Computed values

## pristine W(110), reaction Hf(NMe2)4 → Hf(NMe2)3* + NMe2* (Hf(NMe2)4 = tetrakis(dimethylamido)hafnium) at a full inhibitor layer of diethyl disulfide (bound by Et2S2 → 2 C2H5S*; 2.7 per nm²), less one molecule per cell,, A = 1.48 nm², P = 10 Pa
transition-state theory on optB88-vdW//r²SCAN+rVV10 results
remark: not checked against measurements; an unconfirmed saddle; the inhibitors move aside, over an unknown barrier; the product can fall back, so it assumes a further step that takes 1 s; the reference layer relaxed to a lower form; with estimated vibrations
log10 of net reaction events per site per second at 150 °C, disregarding competing reactions: -11.4
log10 of net reaction events per site per second at 250 °C, disregarding competing reactions: -13.0
log10 of net reaction events per site per second at 350 °C, disregarding competing reactions: -14.1

## a-HfO<sub>2</sub> with a surface OH coverage of 6.7 per nm², reaction O-H* + HfCp(OMe)3 → O-Hf(OMe)3* + CpH (HfCp(OMe)3 = (cyclopentadienyl)trimethoxohafnium) at a full inhibitor layer of butanethiol (bound by BuSH + OH* → C4H9S* + H2O; 3.3 per nm²), A = 1.19 nm², P = 10 Pa
transition-state theory on ωB97M-V//r²SCAN+rVV10 results
remark: not checked against measurements; one patch of a glass that a learned potential made; with estimated vibrations
log10 of net reaction events per site per second at 150 °C, disregarding competing reactions: -17.4
log10 of net reaction events per site per second at 250 °C, disregarding competing reactions: -15.5
log10 of net reaction events per site per second at 350 °C, disregarding competing reactions: -14.1

## pristine TiN(100), reaction Mo(CO)6 → Mo(CO)5* + CO* at a full inhibitor layer of hexanethiol (bound by HexSH → C6H13S* + ½ H2; 5.6 per nm²), A = 1.78 nm², P = 10 Pa
transition-state theory on r²SCAN+rVV10 results
remark: not checked against measurements; from a constrained structure, not a true saddle; its electronic state is in doubt; the final products' energy is unknown; with estimated vibrations
log10 of net reaction events per site per second at 150 °C, disregarding competing reactions: -99.2
log10 of net reaction events per site per second at 250 °C, disregarding competing reactions: -80.6
log10 of net reaction events per site per second at 350 °C, disregarding competing reactions: -68.0

## a-SiO<sub>2</sub> with a surface OH coverage of 4.1 per nm², reaction O-H* + Mo(MeCp)(CO)2(NO) → O-Mo(CO)2(NO)* + MeCpH (Mo(MeCp)(CO)2(NO) = dicarbonyl(methylcyclopentadienyl)(nitrosyl)molybdenum) at a full inhibitor layer of acetic acid (bound by AcOH + OH* → C2H3O2* + H2O; 3.4 per nm²), A = 1.45 nm², P = 10 Pa
transition-state theory on optB88-vdW//r²SCAN+rVV10 results
remark: not checked against measurements; one patch of a glass that a learned potential made; the slab has a lower form; with estimated vibrations
log10 of net reaction events per site per second at 150 °C, disregarding competing reactions: -20.3
log10 of net reaction events per site per second at 250 °C, disregarding competing reactions: -16.6
log10 of net reaction events per site per second at 350 °C, disregarding competing reactions: -14.1

## amorphous MoO3 with 4.1 OH per nm² (a model of molybdenum's native oxide), carrying the product of Ru(chd)(CO)3 → Ru(chd)(CO)2* + CO, reaction Ru(chd)(CO)2* + H2 → Ru(chd)(CO)(H2)* + CO, A = 1.46 nm², P = 10 Pa
transition-state theory on HSE06-D3(BJ)//r²SCAN+rVV10 results
remark: not checked against measurements; an approximate top, which may be no true saddle; its electronic state is in doubt; one patch of a glass that a learned potential made; the precursor's own reaction is doubtful; with estimated vibrations
log10 of net reaction events per site per second at 150 °C, disregarding competing reactions: -13.7
log10 of net reaction events per site per second at 250 °C, disregarding competing reactions: -10.6
log10 of net reaction events per site per second at 350 °C, disregarding competing reactions: -8.4
log10 of net reaction events per site per second at 450 °C, disregarding competing reactions: -6.9

## bare NiSi(010), in the setting Pnma, whose b is the shortest axis, reaction Hf(NMe2)4 → C8H23HfN4* + H* (by C-H scission; Hf(NMe2)4 = tetrakis(dimethylamido)hafnium) at a full inhibitor layer of aniline (bound by aniline → C6H6N* + H*; 2.7 per nm²), 1.13 nm² cell, gas at 10 Pa
transition-state theory on r²SCAN+rVV10 results
remark: not checked against measurements; assumes that the H is carried off; the slab has a lower form; with estimated vibrations
log10 of net reaction events per site per second at 150 °C, disregarding competing reactions: -14.0
log10 of net reaction events per site per second at 250 °C, disregarding competing reactions: -12.9
log10 of net reaction events per site per second at 350 °C, disregarding competing reactions: -12.1

## pristine Ru(0001), reaction Ru(EtCp)2 → C14H17Ru* + H* (by C-H scission; Ru(EtCp)2 = bis(ethylcyclopentadienyl)ruthenium) at a full inhibitor layer of (dimethylamino)dimethyl(3,3,3-trifluoropropyl)silane (bound by SiMe2(C2H4CF3)(NMe2) → SiC7H15NF3* + ½ H2; 1.9 per nm²), less one molecule per cell,, A = 1.57 nm², P = 10 Pa
transition-state theory on r²SCAN+rVV10 results
remark: not checked against measurements; an unconfirmed saddle; assumes that the H is carried off; with estimated vibrations
log10 of net reaction events per site per second at 150 °C, disregarding competing reactions: 4.2
log10 of net reaction events per site per second at 250 °C, disregarding competing reactions: 4.1
log10 of net reaction events per site per second at 350 °C, disregarding competing reactions: 4.1

## a-InGaZnO<sub>4</sub> with a surface OH coverage of 6.9 per nm², reaction O-H* + Hf(MeCp)2Me(OMe) → O-Hf(MeCp)2Me* + MeOH (Hf(MeCp)2Me(OMe) = methoxo(methyl)bis(methylcyclopentadienyl)hafnium), A = 1.16 nm², P = 10 Pa
transition-state theory on HSE06-D3(BJ)//r²SCAN+rVV10 results
remark: r2SCAN+rVV10 missed its lab check on sticking probabilities; one patch of a glass that a learned potential made; the slab has a lower form; with estimated vibrations
log10 of net reaction events per site per second at 150 °C, disregarding competing reactions: 4.1
log10 of net reaction events per site per second at 250 °C, disregarding competing reactions: 4.1
log10 of net reaction events per site per second at 350 °C, disregarding competing reactions: 3.9
log10 of net reaction events per site per second at 450 °C, disregarding competing reactions: 3.1

## pristine Mo(110), reaction Si(NCO)4 → Si(NCO)3* + NCO* at a full inhibitor layer of butanethiol (bound by BuSH → C4H9S* + ½ H2; 5.9 per nm²), less one molecule per cell,, A = 1.54 nm², P = 10 Pa
transition-state theory on optB88-vdW//r²SCAN+rVV10 results
remark: not checked against measurements; from a constrained structure, not a true saddle; the inhibitors move aside, over an unknown barrier; the product can fall back, so it assumes a further step that takes 1 s; the top may be a constrained point on the way into the layer; with estimated vibrations
log10 of net reaction events per site per second at 150 °C, disregarding competing reactions: -9.4
log10 of net reaction events per site per second at 250 °C, disregarding competing reactions: -9.5
log10 of net reaction events per site per second at 350 °C, disregarding competing reactions: -11.1

## a-Al<sub>2</sub>O<sub>3</sub> with a surface OH coverage of 7.2 per nm², reaction O-H* + MoO2(acac)2 → O-MoO2(acac)* + Hacac (MoO2(acac)2 = bis(acetylacetonato)dioxomolybdenum) at a full inhibitor layer of aniline (bound by aniline + OH* → C6H6N* + H2O; 4.5 per nm²), A = 1.11 nm², P = 10 Pa
transition-state theory on HSE06-D3(BJ)//r²SCAN+rVV10 results
remark: not checked against measurements; a surface atom is drawn up, over an unknown barrier; crowded by its periodic images; from a constrained structure, not a true saddle; one patch of a glass that a learned potential made; the final products' energy is unknown; the slab has a lower form; with estimated vibrations
log10 of net reaction events per site per second at 150 °C, disregarding competing reactions: -61.4
log10 of net reaction events per site per second at 250 °C, disregarding competing reactions: -50.5
log10 of net reaction events per site per second at 350 °C, disregarding competing reactions: -43.1

## H-capped germanium (100)-(2×1) surface, one H on each atom of the dimers, reaction aniline → NHPh* + H* (by N-H scission), A = 1.28 nm², P = 10 Pa
transition-state theory on r²SCAN+rVV10 results
remark: this method missed its lab check on sticking probabilities; the product can fall back, so it assumes a further step that takes 1 s
log10 of net reaction events per site per second at 150 °C, disregarding competing reactions: -13.4
log10 of net reaction events per site per second at 250 °C, disregarding competing reactions: -13.5
log10 of net reaction events per site per second at 350 °C, disregarding competing reactions: -13.5
log10 of net reaction events per site per second at 450 °C, disregarding competing reactions: -13.5

## La<sub>2</sub>O<sub>3</sub>(0001) (hexagonal, hydroxylated, 10.0 OH/nm²), reaction Ru(tmm)(CO)3 → Ru(tmm)(CO)2* + CO (Ru(tmm)(CO)3 = tricarbonyl(trimethylenemethane)ruthenium) at a full inhibitor layer of butanethiol (bound by BuSH + OH* → C4H9S* + H2O; 5.8 per nm²), A = 1.20 nm², P = 10 Pa
transition-state theory on ωB97M-V//r²SCAN+rVV10 results
remark: not checked against measurements; from a constrained structure, not a true saddle; the final products' energy is unknown; the slab has a lower form; the surface has many forms, and lower ones may exist; with estimated vibrations
log10 of net reaction events per site per second at 150 °C, disregarding competing reactions: -95.3
log10 of net reaction events per site per second at 250 °C, disregarding competing reactions: -77.4
log10 of net reaction events per site per second at 350 °C, disregarding competing reactions: -65.1

## pristine Cu(110), reaction Hf(NMe2)4 → Hf(NMe2)3* + NMe2* (Hf(NMe2)4 = tetrakis(dimethylamido)hafnium) at a full inhibitor layer of aniline (bound by aniline → C6H6N* + ½ H2; 3.7 per nm²), less one molecule per cell,, A = 1.08 nm², P = 10 Pa
transition-state theory on optB88-vdW//r²SCAN+rVV10 results
remark: not checked against measurements; the product can fall back, so it assumes a further step that takes 1 s; with estimated vibrations
log10 of net reaction events per site per second at 150 °C, disregarding competing reactions: -6.2
log10 of net reaction events per site per second at 250 °C, disregarding competing reactions: -8.5
log10 of net reaction events per site per second at 350 °C, disregarding competing reactions: -10.0

## amorphous Si<sub>3</sub>N<sub>4</sub> functionalized with fluorine at 4.3 atoms/nm² and NH at 4.3 groups/nm², reaction Ru(dmbd)(CO)3 → RuC9H10O3* (in which the surface's Si-N bond parts; Ru(dmbd)(CO)3 = tricarbonyl(2,3-dimethylbutadiene)ruthenium), A = 1.16 nm², P = 10 Pa
transition-state theory on r²SCAN+rVV10 results
remark: this method missed its lab check on sticking probabilities; its edge-sharing tetrahedra may be unusually reactive; one patch of a glass that a learned potential made; the product can fall back, so it assumes a further step that takes 1 s; the slab has a lower form; with estimated vibrations
log10 of net reaction events per site per second at 150 °C, disregarding competing reactions: -18.2
log10 of net reaction events per site per second at 250 °C, disregarding competing reactions: -15.2
log10 of net reaction events per site per second at 350 °C, disregarding competing reactions: -13.2
log10 of net reaction events per site per second at 450 °C, disregarding competing reactions: -12.6

## bare cubic TaN(100), distorted, reaction Hf(NMe2)4 → C8H23HfN4* + H* (by C-H scission, on the surface's metal atoms; Hf(NMe2)4 = tetrakis(dimethylamido)hafnium) at a full inhibitor layer of aniline (bound by aniline → C6H6N* + ½ H2; 3.9 per nm²), 1.54 nm² cell, gas at 10 Pa
transition-state theory on r²SCAN+rVV10 results
remark: not checked against measurements; a product has no bond to the surface, and might desorb; from a constrained structure, not a true saddle; its electronic state is in doubt; the ideal slab's distortion is peculiar to this cell; with estimated vibrations
log10 of net reaction events per site per second at 150 °C, disregarding competing reactions: -29.4
log10 of net reaction events per site per second at 250 °C, disregarding competing reactions: -25.5
log10 of net reaction events per site per second at 350 °C, disregarding competing reactions: -22.8